Simulation summary

r2SCAN+rVV10 gives the (110) surface of HoSe2 [P4/nmm] a work function Φ of 4.43 eV. r²SCAN gives the (10-11) surface of YCu2P2 [P-3m1] a work function Φ of 4.41 eV. r²SCAN gives Sc$_{6}$Ni$_{2}$In(110) [Immm, no. 71] (NM calculation) a work function Φ of 3.72 eV. r2SCAN+rVV10 gives CuSb(11$\bar{2}$1) [P6$_{3}$/mmc, no. 194] a work function Φ of 4.57 eV. r²SCAN predicts that AuSb(100) [Fm$\bar{3}$m, no. 225] has a work function Φ of 4.59 eV. r²SCAN gives Sc$_{3}$Mo$_{4}$(01$\bar{1}$5) [R$\bar{3}$m, no. 166] a work function Φ of 3.67 eV. r²SCAN predicts that ZrTi$_{2}$N(100) [Cmmm, no. 65] has a work function Φ of 4.17 eV. r²SCAN gives the (10-11) surface of TbMn6Sn4Ge2 [P6/mmm] a work function Φ of 4.43 eV. r²SCAN predicts that AcHg$_{2}$O(013) [P2$_{1}$/m, no. 11] has a work function Φ of 2.94 eV. r²SCAN gives Sm$_{8}$Sb$_{3}$O$_{8}$(100) [C2/m, no. 12] a work function Φ of 3.72 eV. r²SCAN gives BaHg$_{2}$O$_{3}$(110) [Immm, no. 71] a work function Φ of 4.34 eV. r²SCAN predicts that GdHfB$_{4}$(10$\bar{1}$3) [P6/mmm, no. 191] has a work function Φ of 3.61 eV. r²SCAN gives La$_{2}$Cu$_{2}$Al(021) [C2/c, no. 15] a work function Φ of 3.15 eV. r²SCAN predicts that LaMg$_{4}$Ag$_{2}$(310) [I4/mmm, no. 139] has a work function Φ of 3.34 eV. r2SCAN+rVV10 predicts that the (116) surface of YCu2Ge2 [I4/mmm] has a work function Φ of 4.09 eV. r2SCAN+rVV10 gives CaY$_{3}$In$_{4}$(12$\bar{3}$8) [R$\bar{3}$m, no. 166] a work function Φ of 3.32 eV. r²SCAN predicts that SrIr$_{2}$GaSi(101) [P4/nmm, no. 129] has a work function Φ of 3.00 eV. r²SCAN predicts that ErNiSn(201) [Pnma, no. 62] (NM calculation) has a work function Φ of 3.67 eV. r²SCAN predicts that LuFe$_{4}$B(11$\bar{2}$2) [P6/mmm, no. 191] has a work function Φ of 3.91 eV. r²SCAN gives MoFe$_{2}$ Laves phase(10$\bar{1}$1) a work function Φ of 4.25 eV. r2SCAN+rVV10 predicts that Ca$_{4}$In$_{3}$Ge$_{4}$(40$\bar{1}$) [C2/m, no. 12] has a work function Φ of 3.12 eV. r²SCAN predicts that C15 ZrCo$_{2}$(331) has a work function Φ of 3.91 eV. r2SCAN+rVV10 predicts that SrPtIn$_{4}$(112) [Cmcm, no. 63] has a work function Φ of 3.85 eV. r²SCAN gives ZrFe$_{6}$Ge$_{4}$(10$\bar{1}$1) [R$\bar{3}$m, no. 166] a work function Φ of 3.94 eV. r²SCAN gives Y$_{3}$InN(211) [Pm$\bar{3}$m, no. 221] a work function Φ of 2.86 eV. r²SCAN predicts that orthorhombic NiGe(210) [Pnma, no. 62] (NM calculation) has a work function Φ of 4.97 eV. r2SCAN+rVV10 predicts that PtTh$_{3}$Te$_{2}$(10$\bar{1}$) [C2/m, no. 12] has a work function Φ of 3.18 eV. r2SCAN+rVV10 predicts that the (103) surface of Sc2Si [Pnma] has a work function Φ of 3.46 eV. r²SCAN predicts that CaPtIn$_{2}$(170) [Cmcm, no. 63] has a work function Φ of 3.41 eV. r²SCAN predicts that Ti$_{3}$GaC(011) [Cmcm, no. 63] has a work function Φ of 3.80 eV. r2SCAN+rVV10 gives Y$_{4}$GeTe$_{3}$(201) [Cmmm, no. 65] a work function Φ of 3.15 eV. r²SCAN predicts that the (211) surface of Sr3Ta4O12 [Im-3m] has a work function Φ of 2.81 eV.